r2SCAN predicts that NaBaZr2F11 (space group No. 88) has a nearest neighbours (Zr–F) of 2.02 Å, a nearest neighbours (Na–F) of 2.24 Å and a nearest neighbours (Ba–F) of 2.67 Å.

r2SCAN+rVV10 shifted to the HSE06 gap predicts that CsSBr2 (space group No. 5) has a calculated onset above band gap of 0.00 eV, an onset of direct absorption at 10 per μm of 2.98 eV, a direct absorption at 589 nm of 0.00 per μm and an efficiency of an ideal solar cell 0.5 μm thick by direct absorption of 5.7 %.

r2SCAN+rVV10 shifted to the HSE06 gap predicts that Ra2IBrF2 (space group P4mm) has an onset of direct absorption at 1 per μm of 5.81 eV, a calculated onset above band gap of 0.17 eV, an onset of direct absorption at 10 per μm of 6.47 eV, a direct absorption at 589 nm of 0.00 per μm and an efficiency of an ideal solar cell 0.5 μm thick by direct absorption of 0.0 %.

r2SCAN predicts that TiMo6 (space group No. 166) has a reflectance (450 nm) of 58 %, a reflectance (550 nm) of 61 %, a reflectance (633 nm) of 62 % and a reflectance (650 nm) of 63 %.

r2SCAN predicts that K3Cr11S18 (space group No. 12) has a distance to the next valence band of its spin of 0.00 eV.

r2SCAN predicts that Sc5IrCu4 (space group No. 123) has a shear modulus of 48.8 GPa, a Young's modulus of 127 GPa, a Poisson ratio of 0.30, a density of 6.61 g/cm³, a hydrostatic bulk modulus of 108 GPa and a universal anisotropy index of 0.14.

r2SCAN gives Sc4Pt2In5 (space group P2/m) a bulk modulus of 81 GPa.

r2SCAN predicts that ScHfAl6 (space group P4/mmm) has a bulk modulus of 103 GPa.